Simulation summary

With DFT (r2SCAN), we obtain for H diffusion along the Σ5 (210)[001] symmetric tilt grain boundary in fcc Cu (remark: this method missed its lab check) an E_segr vs the solute in its ground-state site in bulk Cu (<0 = bound) of -0.28 eV. With r2SCAN+rVV10, we obtain for vacancy-compensated Ca-doped Hf0.75Zr0.25O2 in the antipolar Pbca structure, 6.25% Ca on cation sites, 3.12% V_O on O sites (stress-free, one quasi-random Hf23Zr7Ca2O62 cell) a V/N_cation of 33.42 Å³. Calculations on the aqueous-phase oxidation of SiH(SiH3)2-SiH3 (a model cluster for silicon) by HO2⁻ at the Si-Si bond (1 further explicit water, etchant at 1 mol/L, multistep oxidation) with PBE0-D3(BJ)/SMD//B3LYP-D4 (remark: this method missed its lab check; the change with temperature is unreliable; with so few waters the barrier may be far off) yield a log10 of the per-bond transition state theory rate in s⁻¹ at 80 °C in 1 M etchant of 6.4. Calculations on gaseous CH2FCl (name: chlorofluoromethane) with ωB97M-V//ωB97X-D3(BJ) yield a Cl 3p component of the MO hosting the attached electron after dissociation of the anion of 89 %, a C 2p component of the MO hosting the attached electron after dissociation of the anion of 8 % and an excess-electron orbital RMS radius, dissociated anion of 1.6 angstrom. With DD-PBE0 on HSE06 geometries, we obtain for a pair made of a W atom occupying a Hf lattice site and interstitial O (W_Hf–O_i) in ordered Hf0.5Zr0.5O2 (Pc) (polar orthorhombic phase, Hf and Zr in alternate (001) planes, charge -1, spin 1/2, about C1 symmetry, nucleus: W with 7 O at 1.85 to 2.24 Å, part of the defect and with the most spin) a Voronoi spin population of the atom of 0.758 electrons. Calculations on Pt diffusion by exchange with a vacancy in NiSi (Pnma) (starting from Pt on Si's site and a vacancy of Si, whose lowest pair has Pt moved to Ni's site, axes b < a < c) with DFT (r2SCAN) (remark: not checked against measurements; may not be converged with the cell's size; the host rearranges differently round the pair and the lone vacancy) yield a binding energy of the solute–vacancy pair (positive values mean binding) of 0.34 eV. Calculations on the recoil ejection of Cl from the surface of Si(100)-(2×1), with one H on each dimer atom, then modified (added HCl: 5.1 per nm²) (kick along the outward normal to the Cl atom, which has 1 Cl-Si bond to the surface and is outermost, 1.18 nm² cell at 0 K, one trajectory after a recoil of 4.585 eV) with r2SCAN molecular dynamics yield a PE gain (t = 10.37 fs) of 0.51 eV, a PE gain (t = 22.62 fs) of 1.34 eV, a PE gain (t = 38.02 fs) of 2.08 eV, a PE gain (t = 60.02 fs) of 2.63 eV, a PE gain (t = 123.82 fs) of 3.38 eV and a PE gain (t = 233.82 fs) of 3.29 eV. Calculations on a surface O atom (bonded to H and 2 La, and to Zr of the adsorbate; 0.1 Å above the adsorbate-free surface's top heavy atom) beside the adsorbed product of the step O-H* + Zr(NMe2)4 → O-Zr(NMe2)3* + HNMe2 on hydroxyl-terminated hexagonal La2O3(0001) with a surface OH density of 10.0 nm⁻² (coverage 0.83 per nm²) with HSE06 ΔSCF on r2SCAN+rVV10 geometries (remark: its lab check passed, but had no case like this; one of several forms of this termination; the surface is metastable, as it has a lower form; the substrate's O line converged slowly; the product may have lower forms; a little less sure, as it converged slowly) yield a ΔE_B(O 1s) relative to the substrate line of 2.73 eV. Calculations on an O atom (of a hydroxyl; neighbours In at 2.21 Å (which has 6 O), In at 2.23 Å (6 O), In at 2.29 Å (6 O); H at 0.972 Å; 0.97 Å from the defect) at interstitial H (charge +1; as a hydroxyl; nearest metals In at 2.6 Å, In at 2.6 Å, In at 2.6 Å, Ga at 2.7 Å and In at 2.8 Å) in amorphous indium gallium zinc oxide with an atomic ratio of In:Ga:Zn = 3:1:1 with LAK with a full core hole on r2SCAN geometries (remark: such values missed their lab check; a learned potential made the glass; includes a lasting rearrangement of the glass) yield a defect-induced shift of the same atom's O K-edge onset of 1.91 eV and a centre-of-gravity shift of the O K-edge absorption spectrum with respect to the same atom in the defect-free cell of 0.58 eV. Calculations on thermal ALD of NiSi2 on Si-terminated NiSi2(111) from Ni(dmap)2, then SiCl4, then H2 (doses: 10 Pa for 2 s then 100 Pa for 10 s then 100 Pa for 10 s, with 5 s purges, dmap: 1-dimethylamino-2-propoxide) with a mean-field microkinetic model on optB88-vdW//rev-vdW-DF2 (worse than guessing on published processes) (remark: this model missed its lab check; growth from the precursor alone may be false; the model has no sink for the precursor's carbon, so any that stays limits growth; some by-products' volatility is assumed; saturation is unsure, as dense layers rebuild the surface; no growth of NiSi2, with solid SiO2 favoured; that may be false, as this functional puts deposition too far uphill; not yet steady) yield a net Ni atom uptake per ALD cycle at 400 °C of 0.00 atoms/nm² and a net Si atom uptake per ALD cycle at 400 °C of 0.00 atoms/nm². Calculations on the reaction Ru(EtCp)2* → Ru(cyclo[C(CHCH3)CHCHCHCH])(EtCp)* + H* on Al-terminated RuAl(100) precovered with 4.3 C2H5 per nm² (1.61 nm² cell) with harmonic transition-state theory on RPBE//rev-vdW-DF2 (remark: may be too fast, as any rise to the separated fragments isn't counted; the reactant is unbound in this method, so this means little) yield a log10 of the forward rate constant in s⁻¹ at 200 °C of -9.8, a log10 of the forward rate constant in s⁻¹ at 300 °C of -5.9 and a log10 of the forward rate constant in s⁻¹ at 400 °C of -3.2. With LAK on r2SCAN geometries, we obtain for a Ga atom (bonded to 4 O; 3.71 Å from the defect) at an O vacancy holding one H (charge +1; as H on metal; the missing O was bonded to 2 Ga and 1 Zn; nearest metals Ga at 1.8 Å, Zn at 2.1 Å, Ga at 2.7 Å, Ga at 3.6 Å and Ga at 3.6 Å) in amorphous Ga-Zn oxide (Ga:Zn = 2:1) (remark: such values missed their lab check; a learned potential made the glass) a NQCC C_Q for Ga-71 of -15.3 MHz. With hybrid DFT (HSE06), we obtain for P on Si's site with added H near the interface of SiO2 on Si0.75Ge0.25(001) strained to Si (3.5 Å into the Si0.75Ge0.25 from interface 1) (remark: one site in one model; the passivant doesn't stay bonded at the defect; not checked against measurements) a binding energy relative to an isolated H atom (positive if bound) with the Fermi level at the valence band maximum of Si0.75Ge0.25 of 1.07 eV, a H binding energy E_b (free-atom reference, positive if bound, E_F at Si0.75Ge0.25 midgap) of 1.34 eV and an energy gain on capture of a neutral H atom from vacuum (Fermi level at the Si0.75Ge0.25 conduction-band minimum, positive if exothermic) of 1.80 eV. Calculations on gaseous BMe2(CH2SiMe3)⁺ (doublet, cation of: dimethyl(trimethylsilylmethyl)borane) with ωB97X-D3(BJ) yield a B Hirshfeld charge of 0.24 e, a least positive Hirshfeld charge on one methyl ligand of 0.04 e, a most positive sum of stockholder (Hirshfeld) atomic charges over one methyl ligand of 0.11 e, a Hirshfeld charge on the trimethylsilylmethyl ligand of 0.62 e, a Hirshfeld N_α − N_β for the B atom of 0.11 and a lowest net spin N_α − N_β on one Me ligand (Hirshfeld partitioning) of 0.01. Calculations on the reaction AlH(N(CH3)2)* → Al(N(CH3)2)* + H* on Al/Cu-terminated η2-CuAl(001) (axes b < c < a) with rev-vdW-DF2 (remark: this method missed its lab check) yield an energy barrier for the surface reaction from the adsorbed initial state of 0.76 eV. With DD-PBE0 on HSE06 geometries, we obtain for a pair made of a P atom occupying a Si lattice site and a P atom occupying a Si lattice site (P_Si–P_Si) in ZrSiO4 (I41/amd) (charge +1, spin 1/2, about Cs symmetry, nucleus: Zr with 8 O at 2.18 to 2.37 Å, with the most spin) (remark: not checked against measurements; this charge is never the stable one) an e²qQ/h (⁹¹Zr) of -65.6 MHz. Calculations on three-step thermal ALD cycle (Ni(iPr-amd)2 / AlI3 / H2) depositing Ni2Al3 on Al-terminated Ni2Al3(10-11) (doses: 10 Pa for 2 s then 100 Pa for 10 s then 100 Pa for 10 s, with 5 s purges, iPr-amd: N,N'-diisopropylacetamidinate) with a mean-field microkinetic model on RPBE//rev-vdW-DF2 (worse than guessing on published processes) (remark: this model missed its lab check; the precursor already loosens a ligand as it lands; the model has no sink for the precursor's carbon, so any that stays limits growth; saturation is unsure, as dense layers rebuild the surface; no growth of Ni2Al3, with solid AlN favoured; that may be false, as this functional puts deposition too far uphill; the amount may depend on the film's assumed reach) yield a net Al atom uptake per ALD cycle at 200 °C of -0.017 atoms/nm² and a net Ni atom uptake per ALD cycle at 200 °C of -0.0085 atoms/nm². Calculations on a Ru atom occupying an In lattice site (Ru_In) in ordered In0.5Al0.5P (P-4m2) (in the growth that favours it most, with chemical potentials relative to the elements of -0.72 eV for Ru and -0.09 eV for In) with r2SCAN with HSE06 band edges (remark: an unsure finite-size correction; not checked against measurements) yield an E_form at the VBM (q = -3) of 8.98 eV. With hybrid DFT (HSE06), we obtain for a pair made of antisite Ga on the As sublattice and antisite Ga on the As sublattice (Ga_As–Ga_As) in GaAs (charge 0, spin 1, about Cs symmetry, nucleus: As with 4 Ga at 2.44 to 2.46 Å, 4.11 Å from the atom with the most spin, mean of 2 alike) (remark: the ground state is unsure; the isotropic part lacks core polarization; in a test radical the isotropic part was over 25% off the all-electron value) an A_iso(⁷⁵As) of 15.0 MHz and a ⁷⁵As anisotropic hyperfine constant b (A∥ = a + 2b) of 7.42 MHz. Calculations on the band of the Hf-O stretch of OH bonded to Hf (mixed with the motion of the slab's own bonds; the lower in wavenumber of 2 such; one mode per cell) at the reacting site after the step O-H* + O-Hf(OH)3* → (O)2Hf(OH)2* + H2O (earlier: HfCl4 binds at O-H and loses Cl as HCl, then H2O replaces the grafted group's Cl with OH, releasing HCl (three times)) on a-SiO2 surface at a coverage of 4.1 OH/nm² (1.5 nm² cell) with DFT-PBEsol (remark: not checked against measurements; one small patch, and a learned potential made the glass; the product may have lower forms; less sure, as it couples to atoms that were held; rough, from few k-points) yield an I_IR per cell (in-plane, x + y) of 77 km/mol. Calculations on the gas-phase dissociative ionization e⁻ + GaMe2(hmds) → GaMe2⁺ + hmds + 2 e⁻ (hmds: bis(trimethylsilyl)amido) with PBE0-D3(BJ)//ωB97X-D3(BJ) (remark: not checked against measurements) yield a 0 K thermochemical threshold energy of 9.91 eV. Calculations on tin-doped GaP (F-43m) with a dopant concentration of 7.7×10²⁰ atoms/cm³ (3.12% of the gallium replaced) (periodic array of neutral dopants, at the undoped r2SCAN lattice, no spin-orbit coupling) with LAK on r2SCAN geometries (remark: the same calculation in HSE06 missed its lab check) yield an optical effective mass of the undoped host in the rigid-band approximation at the same electron concentration of 0.443 m0 and an unscreened plasma energy of the undoped host in the rigid-band approximation at the same electron concentration of 1.55 eV. Calculations on substitutional Al on W sites at the WSi2(110)/TiN(111) interface (tetragonal WSi2, Ti-terminated TiN) (one solute atom per 0.71 nm², matched at 4:9 surface cells, rotated by 0.2°, TiN strained by 1.2% and 0.4%) with DFT (r2SCAN) (remark: not checked against measurements; an idealized interface, with no sites tried inside the TiN; the conductor would break within itself first) yield a FS segregation energy on the TiN side of the fracture with respect to substitutional solute in bulk WSi2 (negative favors segregation) of -2.28 eV. Calculations on magnesium ad-atom on a single freestanding sheet of 2H-phase MoSe2 with rev-vdW-DF2 yield a most stable charge state for E_F at midgap of 0.00 e.